| crystal | method | smallest bond length between C of the adsorbate and Mo of the surface [Å] | smallest bond length between N of the adsorbate and Mo of the surface [Å] | largest C-H bond length inside the adsorbate [Å] | C–N bond distance in the adsorbate [Å] | N–H bond distance in the adsorbate [Å] |
|---|---|---|---|---|---|---|
| CH2NH on the (111) surface of molybdenum | rev-vdW-DF2 | 2.34 | 2.14 | 1.11 | 1.45 | 1.02 |